Simulation summary

rVV10 gives CuPt₅Zn₂ (I4/mmm, #139) (remark: doubtful) a DOS near EF (about ±0.2 eV) of 0.644 states/eV per atom.
MS0 gives AuPdTi (I4mm, #107) a DOS near EF (about ±0.2 eV) of 0.401 states/eV per atom and a mean magnitude of the group velocity on the Fermi surface of 4.429 10⁵ m/s.